Simulation summary

r2SCAN meta-GGA run on Sn₂TaMoS₄ [P-6m2] finished: plasmonic FOM (−Re ε/Im ε) at 633 nm = 0.00, spectral reflectance at 633 nm = 38 %, visible light transmittance of a film 10 nm thick = 39 %